compound; system; method; result
gaseous Pd(acac); name: (acetylacetonato)palladium; ωB97X-D3(BJ); "centre-to-ligand Pd–O distance 2.066 Å; angle O-Pd-O 97 °"
gaseous PdO⁻; doublet, anion of: palladium monoxide; ωB97X-D3(BJ); interatomic distance d(Pd-O) 1.832 Å
gaseous PdOCl⁺; triplet, cation of: chlorooxopalladium; ωB97X-D3(BJ); "interatomic distance d(Pd-O) 1.777 Å; interatomic distance d(Pd-Cl) 2.331 Å; bond angle ∠(Cl–Pd–O) 180 °"
gaseous Pd(O2CH)2⁻; doublet, anion of: bis(formato)palladium; ωB97X-D3(BJ); "centre-to-ligand Pd–O distance 2.319 Å; smallest ∠(O–Pd–O) 57 °; largest angle subtended at Pd by two O atoms 180 °"